First-principles data

Task: estimate the DFT (PBEsol) result for PbSrBa2Te2S2 [P2/m].
Answer: volume per atom 33.9 A^3/atom

Q: What does r2SCAN meta-GGA give for Be2SnGeP4 [I-4]?
A: The volume per atom is 18.7 A^3/atom.

Task: estimate the HSE06 hybrid DFT result for SnGeCO6 [P312] (remark: without LO-TO splitting).
Answer: highest-frequency Γ mode without LO–TO splitting 862 cm^-1

Task: estimate the DFT (PBEsol) result for InGa3AsBi3 [Amm2] (on the lattice of InAl3AsBi3) (remark: without LO-TO splitting).
Answer: highest-frequency Γ mode without LO–TO splitting 211 cm^-1